DFT results

Rb<sub>2</sub>NaAs (P6<sub>3</sub>/mmc), (10-10)-oriented surface, thickness t = 9.3 Å | HSE06 hybrid DFT | surface energy σ 0.32 J m⁻²
La2ZnSi (P21/m) | r2SCAN meta-GGA | a-axis lattice constant 6.130 Å | b-axis lattice constant 4.173 Å | c-axis lattice parameter 8.855 Å